Computed values

Within DFT-PBEsol, rhombohedral Sc$_{2}$TeS [R$\bar{3}$m] (at the lattice parameters of Y$_{2}$TeS) is found to have an average nearest-neighbor distance of 2.790 Å and an average nearest-neighbor distance at the 3-coordinate Sc site of 2.675 Å.
cubic CmPd$_{3}$ [Pm$\bar{3}$m] (+3% strain along the [110] axis, no transverse cell relaxation) was studied in DFT-PBEsol, where its average nearest-neighbor distance equals 2.892 Å, its min. Pd–1NN distance equals 2.892 Å and its d$_{max}$ from Pd to its first coordination shell equals 2.978 Å.
cubic Cr$_{3}$Co [Pm$\bar{3}$n] (at the lattice parameters of Cr$_{3}$Pd) was studied in DFT (r2SCAN), where its average nearest-neighbor distance equals 2.374 Å and its average nearest-neighbor distance at the 12-coordinate Co site equals 2.578 Å.
tetragonal mercurous bromide [I4/mmm] (at the lattice parameters of HgCl) was studied in HSE06+D3, where its average nearest-neighbor distance equals 2.552 Å and its mean first-shell distance ⟨R⟩ for the Br site equals 2.552 Å.
Within DFT-PBEsol, an atomically thin sheet of In$_{2}$Sb$_{2}$STe$_{5}$ is found to have an average nearest-neighbor distance of 2.855 Å, a height difference Δz between the highest and lowest atoms of 7.020 Å, a cell parameter a of 4.151 Å, a unit cell dimension b of 7.169 Å and an average nearest-neighbor distance at the 6-coordinate In site of 2.903 Å.
An atomically thin sheet of vanadium triiodide was studied in DFT (r2SCAN), where its average nearest-neighbor distance equals 2.761 Å, its height difference Δz between the highest and lowest atoms equals 3.186 Å, its cell parameter a equals 7.107 Å and its average nearest-neighbor distance at the 2-coordinate I site equals 2.761 Å.
trigonal Cd$_{2}$ZnS$_{2}$Te [P3m1] (+1.5% strain along the [1$\bar{1}$00] axis, no transverse cell relaxation) was studied in DFT (r2SCAN), where its average nearest-neighbor distance equals 2.541 Å, its min. S–1NN distance equals 2.497 Å and its d$_{max}$ from S to its first coordination shell equals 2.576 Å.
monoclinic TiAu$_{6}$Pb [C2/m] was studied in DFT (r2SCAN), where its average nearest-neighbor distance equals 2.844 Å, its unit cell dimension b equals 3.917 Å, its c-axis length equals 9.421 Å, its β angle of the conventional unit cell equals 112.1 degrees and its average nearest-neighbor distance at the 12-coordinate Pb site equals 3.217 Å.